- O5TaTe (P1): r2SCAN (remark: signs depend on the cell's orientation) piezoelectric modulus e11 -0.62 C/m², piezoelectric modulus e12 -0.91 C/m², piezoelectric modulus e13 -0.83 C/m², piezoelectric modulus e14 0.54 C/m², piezoelectric modulus e15 0.50 C/m², piezoelectric modulus e16 -0.74 C/m²
- Ca2N8Si5 (Cc): r2SCAN (remark: signs depend on the cell's orientation) piezoelectric modulus e31 -0.07 C/m², piezoelectric modulus e32 -0.17 C/m², piezoelectric modulus e33 -0.27 C/m², piezoelectric modulus e35 -0.06 C/m²
- La3MnO6 (Cmc2_1): r2SCAN+U and HSE06 (remark: signs depend on the cell's orientation) piezoelectric modulus e15 -0.03 C/m², piezoelectric modulus e24 0.00 C/m², piezoelectric modulus e31 -0.14 C/m², piezoelectric modulus e32 -0.38 C/m², piezoelectric modulus e33 -0.21 C/m²
- Ag2In2S5Zn (Cm): r2SCAN (remark: signs depend on the cell's orientation) piezoelectric modulus e31 -0.20 C/m², piezoelectric modulus e32 0.21 C/m², piezoelectric modulus e33 -0.03 C/m², piezoelectric modulus e35 -0.13 C/m²
- W2TeSe3 (P3m1): r2SCAN+rVV10 and r2SCAN (remark: signs depend on the cell's orientation) piezoelectric modulus e15 -0.03 C/m², piezoelectric modulus e22 0.03 C/m², piezoelectric modulus e31 -0.02 C/m², piezoelectric modulus e33 -0.15 C/m²
- Tl2S5 (dithallium pentasulfide) (P2_12_12_1): r2SCAN+rVV10 and r2SCAN (remark: signs depend on the cell's orientation) piezoelectric modulus e14 -0.16 C/m², piezoelectric modulus e25 0.04 C/m², piezoelectric modulus e36 0.05 C/m²
- Al2MgO16Si6 (P1): r2SCAN (remark: signs depend on the cell's orientation) piezoelectric modulus e11 0.12 C/m², piezoelectric modulus e12 0.06 C/m², piezoelectric modulus e13 -0.03 C/m², piezoelectric modulus e14 -0.06 C/m², piezoelectric modulus e15 -0.03 C/m², piezoelectric modulus e16 0.00 C/m²
- MgS2Zn (P3m1): r2SCAN (remark: signs depend on the cell's orientation) piezoelectric modulus e15 0.19 C/m², piezoelectric modulus e22 0.16 C/m², piezoelectric modulus e31 0.19 C/m², piezoelectric modulus e33 -0.36 C/m²
- BeCd3O4 (Pmn2_1): r2SCAN (remark: signs depend on the cell's orientation) piezoelectric modulus e15 0.55 C/m², piezoelectric modulus e24 0.55 C/m², piezoelectric modulus e31 0.59 C/m², piezoelectric modulus e32 0.65 C/m², piezoelectric modulus e33 -1.25 C/m²
- BiHO6Se2 (Cc): r2SCAN+rVV10 and r2SCAN (remark: signs depend on the cell's orientation) piezoelectric modulus e11 0.02 C/m², piezoelectric modulus e12 -0.09 C/m², piezoelectric modulus e13 0.28 C/m², piezoelectric modulus e15 0.19 C/m², piezoelectric modulus e24 -0.03 C/m², piezoelectric modulus e26 -0.11 C/m²
- CsLaO12P4 (P2_1): r2SCAN (remark: signs depend on the cell's orientation) piezoelectric modulus e34 0.01 C/m², piezoelectric modulus e36 0.12 C/m²
- AlBa2BiTe5 (Cmc2_1): r2SCAN+rVV10 and r2SCAN (remark: signs depend on the cell's orientation) piezoelectric modulus e15 0.19 C/m², piezoelectric modulus e24 0.07 C/m², piezoelectric modulus e31 0.07 C/m², piezoelectric modulus e32 0.61 C/m², piezoelectric modulus e33 -0.23 C/m²
- ZnAl2Se3S (P1): r2SCAN (remark: signs depend on the cell's orientation) piezoelectric modulus e11 0.00 C/m², piezoelectric modulus e12 -0.01 C/m², piezoelectric modulus e13 -0.01 C/m², piezoelectric modulus e14 -0.09 C/m², piezoelectric modulus e15 -0.02 C/m², piezoelectric modulus e16 0.00 C/m²
- RbBrO3 (R3m): r2SCAN (remark: signs depend on the cell's orientation) piezoelectric modulus e15 -0.30 C/m², piezoelectric modulus e22 0.09 C/m², piezoelectric modulus e31 -0.19 C/m², piezoelectric modulus e33 -0.60 C/m²
- BaBeO4Si (Cm): r2SCAN (remark: signs depend on the cell's orientation) piezoelectric modulus e31 0.12 C/m², piezoelectric modulus e32 -0.10 C/m², piezoelectric modulus e33 0.32 C/m², piezoelectric modulus e35 -0.29 C/m²
- Al4O11Y4 (P1): r2SCAN (remark: signs depend on the cell's orientation) piezoelectric modulus e21 0.18 C/m², piezoelectric modulus e22 -0.07 C/m², piezoelectric modulus e23 0.07 C/m², piezoelectric modulus e24 0.16 C/m², piezoelectric modulus e25 -0.12 C/m², piezoelectric modulus e26 -0.06 C/m²